Computed values

We ran DFT-r2SCAN on the (121) surface of NiAl3 (Pnma) (no spin) and found that its surface formation energy is 1.51 J/m2.